r²SCAN gives a Zn atom (bonded to 3 O and 1 H; to 4 O without the defect; 1.65 Å from the defect) at an O vacancy holding one H (charge -1; as H on metal; the missing O was bonded to 2 Ga and 1 Zn; nearest metals Zn at 1.8 Å, Ga at 1.8 Å, Ga at 2.4 Å, Ga at 3.0 Å and Ga at 3.2 Å) in amorphous Ga-Zn-O with Ga:Zn = 2:1 (remark: not checked against measurements; a learned potential made the glass; it may ionize in a larger cell; metals trap two of the electrons; without the cell's charged background, about 0.2 eV higher per unit of positive charge; with the core hole its sign may differ) an initial-state Zn 1s binding-energy shift (relative to its element's mean in the defect-free film) of 0.40 eV and an initial-state Zn 1s binding-energy shift (relative to the same atom without the defect) of 0.47 eV. r²SCAN predicts that a Zn atom (bonded to 4 O; 3.88 Å from the defect) at interstitial H (charge -1; as H on metal; nearest metals Zn at 1.6 Å, Zn at 1.7 Å, Ga at 2.5 Å, Zn at 2.9 Å and Zn at 2.9 Å) in amorphous Ga-Zn-O with Ga:Zn = 1:2 (remark: not checked against measurements; a learned potential made the glass; usually not the lowest form at this charge; includes a lasting rearrangement of the glass; without the cell's charged background, about 0.2 eV higher per unit of positive charge; with the core hole its sign may differ) has an initial-state Zn 1s binding-energy shift (relative to its element's mean in the defect-free film) of -0.55 eV and an initial-state Zn 1s binding-energy shift (relative to the same atom without the defect) of 0.08 eV. r²SCAN predicts that a Zn atom (bonded to 4 O; to 5 O without the defect; 3.36 Å from the defect) at an O vacancy holding two H (charge 0; as two H on metals; the missing O was bonded to 2 In and 2 Zn; nearest metals In at 2.0 Å, Zn at 2.0 Å, Zn at 2.2 Å, In at 2.7 Å and Ga at 3.3 Å) in a-InGaZnO₄ cooled at a rate of 3 × 10¹² K/s (remark: not checked against measurements; a learned potential made the glass; with the core hole its sign may differ) has an initial-state Zn 1s binding-energy shift (relative to its element's mean in the defect-free film) of -0.14 eV and an initial-state Zn 1s binding-energy shift (relative to the same atom without the defect) of -0.30 eV. r²SCAN gives a Zn atom (bonded to 4 O; 3.44 Å from the defect) at an O vacancy (charge +2; the missing O was bonded to 4 Zn; nearest metals Zn at 1.9 Å, Zn at 2.0 Å, Zn at 2.2 Å, Zn at 2.5 Å and Zn at 3.4 Å) in amorphous In-Ga-Zn-O (In:Ga:Zn = 1:1:4) (remark: not checked against measurements; a learned potential made the glass; includes a lasting rearrangement of the glass; without the cell's charged background, about 0.2 eV higher per unit of positive charge; with the core hole its sign may differ) an initial-state Zn 1s binding-energy shift (relative to its element's mean in the defect-free film) of 0.06 eV and an initial-state Zn 1s binding-energy shift (relative to the same atom without the defect) of 0.61 eV. r²SCAN gives a Zn atom (bonded to 4 O; 3.29 Å from the defect) at interstitial H (charge +1; as a hydroxyl; nearest metals Zn at 2.4 Å, Zn at 2.5 Å, In at 2.7 Å, In at 2.7 Å and Zn at 3.0 Å) in amorphous In-Zn-O with In:Zn = 1:2 (remark: not checked against measurements; a learned potential made the glass; without the cell's charged background, about 0.2 eV higher per unit of positive charge; with the core hole its sign may differ) an initial-state Zn 1s binding-energy shift (relative to its element's mean in the defect-free film) of -0.10 eV and an initial-state Zn 1s binding-energy shift (relative to the same atom without the defect) of 0.08 eV. r²SCAN gives a Zn atom (neighbours O at 1.90, 1.91, 1.92 and 2.33 Å; nearest metal Zn at 2.76 Å; 2.14 Å from the defect) at an O vacancy (charge +2; the missing O was bonded to 1 Ga and 3 Zn; nearest metals Zn at 2.0 Å, Zn at 2.1 Å, Zn at 2.1 Å, Ga at 2.5 Å and Zn at 3.2 Å) in amorphous In-Ga-Zn-O (In:Ga:Zn = 1:3:6) (remark: not checked against measurements; a learned potential made the glass; without the cell's charged background, about 0.2 eV higher per unit of positive charge; with the core hole its sign may differ) an initial-state Zn 1s binding-energy shift (relative to its element's mean in the defect-free film) of 0.19 eV and an initial-state Zn 1s binding-energy shift (relative to the same atom without the defect) of -0.48 eV. r²SCAN gives a Zn atom (bonded to 4 O; 2.52 Å from the defect) at interstitial H (charge -1; as a hydroxyl; nearest metals Zn at 2.5 Å, In at 2.5 Å, Zn at 2.5 Å, In at 2.9 Å and Zn at 3.1 Å) in amorphous In-Zn-O with In:Zn = 2:1 (remark: not checked against measurements; a learned potential made the glass; it may ionize in a larger cell; metals trap two of the electrons, and in HSE06 such forms are almost never as stable as charge +1; without the cell's charged background, about 0.2 eV higher per unit of positive charge; with the core hole its sign may differ) an initial-state Zn 1s binding-energy shift (relative to its element's mean in the defect-free film) of -0.05 eV and an initial-state Zn 1s binding-energy shift (relative to the same atom without the defect) of 0.42 eV. r²SCAN predicts that a Zn atom (neighbours O at 1.88, 1.89 and 1.90 Å; nearest metal Zn at 2.74 Å; 2.22 Å from the defect) at an O vacancy (charge +2; the missing O was bonded to 1 In and 3 Zn; nearest metals Zn at 2.2 Å, Zn at 2.2 Å, In at 2.6 Å, Zn at 2.6 Å and Zn at 3.5 Å) in amorphous In-Zn-O with In:Zn = 1:3 (remark: not checked against measurements; a learned potential made the glass; without the cell's charged background, about 0.2 eV higher per unit of positive charge; with the core hole its sign may differ) has an initial-state Zn 1s binding-energy shift (relative to its element's mean in the defect-free film) of 0.96 eV and an initial-state Zn 1s binding-energy shift (relative to the same atom without the defect) of 1.02 eV.